We ran DFT (r2SCAN) on Hf2ZrN in C2 and found that its density of states within about 0.4 eV of the Fermi energy is 0.504 states/eV per atom, its Γ-point frequency of the computational cell's topmost phonon branch is 516.3 cm^-1 and its ΔE_mix vs. P6322 Hf3N and P6322 Zr3N is 1.903 meV per atom. We ran r2SCAN+rVV10 on Mn2AlSi in I4mm and found that its density of states within about 0.2 eV of the Fermi energy is 0.553 states/eV per atom and its mean Fermi speed is 2.184 10⁵ m/s. When Au7Cu in Fm-3m is calculated with SG4, the cell volume per atom is 16.4 A^3/atom. When Sn2Si3 in R3m (on the lattice of Ge2Si3) is calculated with DFT (r2SCAN), the density of states within about 0.2 eV of the Fermi energy is 0.072 states/eV per atom. When Hf2ZrAlC4 in Pmmm is calculated with optPBE-vdW, the cell volume per atom is 12.3 A^3/atom. We ran PET-MAD-S 1.6 (machine-learned potential) on Cu2In4SbPTe4 in C222 and found that its ΔH_f is -0.34 eV per atom. When Mn6N in P-31m ((0001) in-plane biaxial strain of +0.8%) is calculated with TM (remark: doubtful: the cell isn't fully relaxed), the density of states within about 0.2 eV of the Fermi energy is 1.093 states/eV per atom, the total energy per atom referenced to zero strain is 1.818 meV per atom and the mean in-plane stress (negative in compression) is 3.729 GPa. We ran DFT (r2SCAN) on ordered Ba1.5Sr0.5HfSe2S2 in P1 and found that its Γ-point frequency of the computational cell's topmost phonon branch is 378.3 cm^-1 and its ΔE_mix vs. C2 Ba3SrHf2S8 and C2 Ba3SrHf2Se8 is -6.569 meV per atom. When LaGe2Al2 in I4/mmm is calculated with hybrid DFT (HSE06) (remark: doubtful: it includes the strain energy of another functional's geometry), the ΔH_f is -0.45 eV per atom. We ran HSE06+D3(BJ) on Zr2TiS3H3I3 in Cm and found that its cell volume per atom is 17.6 A^3/atom. When ScMnNiPt in F-43m is calculated with DFT (LDA), the calculated band gap is 0.00 eV. We ran DFT (LDA) on ordered Mo0.5W0.5F5 in P-1 and found that its total magnetic moment per atom is 0.17 μB/atom.